formula & symmetry & functional & L* value & CIE a* & b* & chroma C* \\
\hline
Ag5Au12Al2 & Immm, no. 71 & r2SCAN & 91 & -1 & 22 & 22 \\
La2W3Si4 & P2_1/c, no. 14 & r2SCAN & 75 & 0.00 & 0.00 & 1 \\
SrCaAu2 & Amm2, no. 38 & r2SCAN & 72 & 14 & 7 & 16 \\
MgSi & Pnma, no. 62 & r2SCAN & 79 & -1 & -3 & 4 \\
LaCu4Al6 & P-6m2, no. 187 & r2SCAN & 85 & -1 & 4 & 4 \\
Nd2Ni2Cd & P4/mbm, no. 127 & r2SCAN & 82 & -1 & 2 & 2 \\
MgHfNiCu & F-43m, no. 216 & r2SCAN & 71 & 3 & 1 & 3 \\
Mg5Ni3 & C2/c & r2SCAN & 80 & 6 & -7 & 9 \\
Cu4Au2Al & I4/mmm & r2SCAN & 82 & 4 & 9 & 10 \\
Pt2CuIn & P4/mmm, no. 123 & r2SCAN & 80 & 0.00 & 3 & 3 \\
Nb5Si & Cmmm, no. 65 & r2SCAN & 81 & 1 & 7 & 7 \\
CaMg6Zr & P-6m2 & r2SCAN & 80 & 0.00 & -7 & 7 \\
Mg3Pd2Al7 & R-3m, no. 166 & r2SCAN & 88 & 0.00 & -1 & 1 \\
HfPdPt & I4mm, no. 107 & r2SCAN & 68 & 2 & 1 & 2 \\
Rh2HfAl & Fm-3m & r2SCAN & 70 & 8 & 9 & 12 \\
NdCdGa & P-62m, no. 189 & r2SCAN & 81 & -3 & 0.00 & 3 \\
YScIrZn & F-43m, no. 216 & r2SCAN & 66 & 5 & -3 & 6 \\
Sc4NiZn3 & P4/mmm, no. 123 & r2SCAN & 71 & 2 & 0.00 & 2 \\
La4As2SeS & Imma & r2SCAN+rVV10 & 56 & -10 & -6 & 11 \\
TaMoC & C2/m, no. 12 & r2SCAN & 77 & 1 & 4 & 4 \\
ErReB4 & Pbam & r2SCAN & 72 & -1 & 2 & 2 \\
Sr3Pd3Sn & Cmcm, no. 63 & r2SCAN & 75 & 3 & 3 & 5 \\
Ca3Ag3Au2 & P-62m, no. 189 & r2SCAN & 86 & -1 & 7 & 7 \\
Mg2Zr2Ag & I4/mmm, no. 139 & r2SCAN & 82 & 5 & -3 & 6 \\
Ni5Pt & Cmmm & r2SCAN & 87 & -2 & 3 & 3 \\
Cu5Ag4 & I4/mmm, no. 139 & r2SCAN & 90 & 2 & 7 & 8 \\
DyFe2Ge2 & I4/mmm, no. 139 & r2SCAN & 74 & 4 & 5 & 7 \\
Nb3V2W2 & C2/m, no. 12 & r2SCAN & 80 & 1 & 1 & 2 \\
Yb2Au & Pnma, no. 62 & r2SCAN & 82 & -1 & -2 & 2 \\
Mo4GaSnC2 & P-6m2, no. 187 & r2SCAN & 76 & 9 & 3 & 10 \\
Ca2NiAu3Al4 & P-4m2, no. 115 & r2SCAN & 82 & 2 & 0.00 & 2 \\
Ba2SrBi2 & P4/mbm, no. 127 & r2SCAN+rVV10 & 68 & -1 & -4 & 4 \\